Computed values

Within DD-PBE0, a single N-for-O substitution in amorphous-phase InGaZnO4 (local environment of the original O: three In–O bonds (2.06, 2.21, 2.24 Å), one Zn–O bond (2.16 Å)) (remark: a learned potential made the glass; not checked against measurements, and a related check on crystals missed; a single hole may be bound too weakly; one site in one model; includes a lasting rearrangement of the glass) is found to have an effective U parameter (correlation energy) of 0.57 eV.
O transfer from adsorbed O3 to the surface, leaving adsorbed O2, on Ir(111) already bearing 1.2 MeCp ligands per square nanometer (surface cell area 1.61 nm²) was studied in harmonic transition-state theory on optB88-vdW//rev-vdW-DF2 (remark: the same calculation in rev-vdW-DF2 missed its lab check on clean surfaces' barriers; no saddle, as the path falls straight to the products), where its log10 of the reverse reaction rate per site in s⁻¹ at unit coverages and 300 °C equals -5.2 and its log10 γ (reaction probability per gas-phase collision with the surface, no blocking by the layer, 300 °C) equals 0.0.
A surface Mo atom (bonded to H and 10 Mo; level with the adsorbate-free surface's top heavy atom; one of 2 alike) beside reacted H2 (split into 2 × H (on Mo)) on uncovered (110) face of molybdenum (0.89 nm⁻² coverage) was studied in r2SCAN+rVV10 (remark: other products may be lower), where its bond length d(Mo-H) equals 1.93 Å, its Mo-Mo bond length (min) equals 2.65 Å and its d_max(Mo–Mo) equals 3.16 Å.
A C atom (in a molecule with no bond to the surface; bonded to H, O and C) of intact adsorbed benzaldehyde on α-cristobalite SiO2(101) with 4.9 single silanols per nm² (coverage 0.61 per nm²) was studied in PBEsol ΔSCF on r2SCAN+rVV10 geometries (remark: not checked against measurements; less sure, as electrons probably drifted into a level that the hole pulls down), where its core-level C 1s binding-energy shift (relative to C bonded to H, O and C in gaseous benzaldehyde) equals 0.18 eV.